| Crystal | Case | Method | Remark | Result |
|---|---|---|---|---|
| Ru(0001) with one hcp-bound O atom per four top-layer Ru atoms (2×2 periodicity) | C atom (bonded to 3 H and Pt; one of 2 alike) of intact adsorbed Pt(MeCp)Me3, coverage 0.99 per nm² | r²SCAN ΔSCF on r²SCAN+rVV10 geometries | its lab check passed, but had no case like this; partly dissociated, with a bond stretched by over 18% | C 1s XPS peak position on a Fermi-referenced binding-energy scale calibrated with one measured line 283.94 eV |
| am-SiO2 with a surface concentration of 4.1 Si-CH3 moieties per nm² | C atom (in a molecule with no bond to the surface; bonded to 2 H, N and C; one of 4 alike) of intact adsorbed SiH2(NEt2)2, coverage 0.69 per nm² | PBEsol ΔSCF on r²SCAN+rVV10 geometries | its lab check passed, but had no case like this; one small patch, and a learned potential made the glass | C 1s core-electron binding energy (CEBE) from the adsorbate-free substrate's vacuum level on a scale anchored to one measured line 289.99 eV |
| hydroxylated monoclinic HfO2(-111), with 2.3 terminal OH and 2.3 bridging OH per nm² | C atom (in C6H15HfN2; bonded to 3 H and C; C-C 1.53 Å) of the adsorbed product of the step O-Hf(NEtMe)3* → O-Hf(NEtMe)(NMeCHMe)* + HNEtMe (earlier: Hf(NEtMe)4 binds at O-H and loses NEtMe as HNEtMe), coverage 0.76 per nm² | r²SCAN ΔSCF on r²SCAN+rVV10 geometries | its lab check passed, but had no case like this; the product may have lower forms | C 1s core-electron binding energy (CEBE) from the adsorbate-free substrate's vacuum level on a scale anchored to one measured line 290.43 eV |
| clean RuAl(110) | C atom (bonded to O and W, and to 2 Ru and Al of the surface; one of 3 alike) of intact adsorbed W(CO)6, coverage 1.00 per nm² | r²SCAN ΔSCF on r²SCAN+rVV10 geometries | its lab check passed, but had no case like this; at best metastable, as a reacted form is lower | C 1s XPS peak position on a Fermi-referenced binding-energy scale calibrated with one measured line 285.37 eV |
| Ir(111)-(2×2)-O (θ = 1/4, fcc sites) | C atom (in C6H19N3Si; bonded to 3 H and N; one of 6 alike) of reacted SiH(NMe2)3 (rearranged), coverage 0.98 per nm² | RPBE ΔSCF on r²SCAN+rVV10 geometries | its lab check passed, but had no case like this; other products may be lower | C 1s XPS peak position on a Fermi-referenced binding-energy scale calibrated with one measured line 285.62 eV |
| OH-terminated amorphous Al2O3 (7.2 OH nm⁻²) | C atom (bonded to 3 H and C; C-C 1.49 Å) of intact adsorbed acetone, coverage 0.90 per nm² | HSE06 ΔSCF on r²SCAN+rVV10 geometries | one small patch, and a learned potential made the glass; the surface is metastable, as it has a lower form | C 1s core-electron binding energy (CEBE) from the adsorbate-free substrate's vacuum level on a scale anchored to one measured line 291.70 eV |
| β-Si3N4(0001) with 6.0 NH2 and 6.0 NH per nm² | C atom (bonded to 2 H, O and C; one of 4 alike) of intact adsorbed Hf(OEt)4, coverage 0.67 per nm² | PBEsol ΔSCF on r²SCAN+rVV10 geometries | its lab check passed, but had no case like this | C 1s core-electron binding energy (CEBE) from the adsorbate-free substrate's vacuum level on a scale anchored to one measured line 290.37 eV |
| adsorbate-free Mo(110) | C atom (bonded to 3 H and Si; one of 4 alike) of intact adsorbed SiMe3(NHSiMe3), coverage 0.89 per nm² | PBEsol ΔSCF on r²SCAN+rVV10 geometries | its lab check passed, but had no case like this; the hole is probably overscreened in this small cell; a charge-transfer final state, so the main line may lie higher | C 1s XPS peak position on a Fermi-referenced binding-energy scale calibrated with one measured line 285.00 eV |